* V7Pd [I4/mmm, #139]: phonons alone in r²SCAN, at 300 K r2SCAN electron mean free path at 300 K, including any spin-orbit correction 4.2 nm, ρ_ph(300 K) 25.57 uOhm cm
* Y2Pd4P3 [I-4m2, #119]: phonons alone in r²SCAN, at 300 K r2SCAN electron mean free path at 300 K, including any spin-orbit correction 6.6 nm, ρ_ph(300 K) 67.84 uOhm cm
* Sc3CBi [Pm-3m, #221]: the Boltzmann equation for a metal (on r²SCAN's electron-phonon coupling, with PBEsol's spin-orbit correction) r2SCAN electron mean free path at 300 K, including any spin-orbit correction 3.8 nm, r2SCAN electron-phonon resistivity at 300 K, SOC-corrected where applicable 36.15 uOhm cm, ρ(300 K) for 8 nm × 8 nm wire (r2SCAN, SOC-corrected where applicable) 54.4 uOhm cm, Drude relaxation time at 300 K (r2SCAN, with any spin-orbit correction) 8.5 fs, ρ_max/ρ_min over crystal directions 1.00, minimum eigenvalue of the electron-phonon resistivity tensor ρ_e-ph at 300 K 36.15 uOhm cm
* Mg2PtSi [P63/mmc, #194]: the Boltzmann equation for a metal (on r²SCAN's electron-phonon coupling, with PBEsol's spin-orbit correction) r2SCAN electron mean free path at 300 K, including any spin-orbit correction 16.1 nm, r2SCAN electron-phonon resistivity at 300 K, SOC-corrected where applicable 13.66 uOhm cm, ρ(300 K) for 8 nm × 8 nm wire (r2SCAN, SOC-corrected where applicable) 21.1 uOhm cm, Drude relaxation time at 300 K (r2SCAN, with any spin-orbit correction) 19.1 fs, ρ_max/ρ_min over crystal directions 10.23, minimum eigenvalue of the electron-phonon resistivity tensor ρ_e-ph at 300 K 9.55 uOhm cm
* La3Ni4Ge4 [Immm, #71]: phonons alone in r²SCAN, at 300 K r2SCAN electron mean free path at 300 K, including any spin-orbit correction 2.6 nm, r2SCAN electron-phonon resistivity at 300 K, SOC-corrected where applicable 78.48 uOhm cm
* YHf2N2 [Immm, #71]: the Boltzmann equation for a metal (on r²SCAN's electron-phonon coupling, with PBEsol's spin-orbit correction) r2SCAN electron mean free path at 300 K, including any spin-orbit correction 5.3 nm, r2SCAN electron-phonon resistivity at 300 K, SOC-corrected where applicable 34.08 uOhm cm, ρ(300 K) for 8 nm × 8 nm wire (r2SCAN, SOC-corrected where applicable) 36.1 uOhm cm, Drude relaxation time at 300 K (r2SCAN, with any spin-orbit correction) 8.6 fs, ρ_max/ρ_min over crystal directions 1.91, minimum eigenvalue of the electron-phonon resistivity tensor ρ_e-ph at 300 K 24.91 uOhm cm
* Zr3GeN2 [P63/mmc]: phonons alone in r²SCAN, at 300 K r2SCAN electron mean free path at 300 K, including any spin-orbit correction 4.7 nm, r2SCAN electron-phonon resistivity at 300 K, SOC-corrected where applicable 37.11 uOhm cm
* Zr2TiC3 [P-3m1, #164]: phonons alone in r²SCAN, at 300 K r2SCAN electron mean free path at 300 K, including any spin-orbit correction 18.5 nm, r2SCAN electron-phonon resistivity at 300 K, SOC-corrected where applicable 17.45 uOhm cm